Calculated properties

| compound | symmetry | case | method | result |
|---|---|---|---|---|
| Al₂Co₄MnSc | R3̄m | (101̄1) surface plane | r²SCAN | work function 4.07 eV |
| Pt₂Ni₂Co | C2/m | - | r²SCAN+rVV10 | net moment 0.86 μB/atom |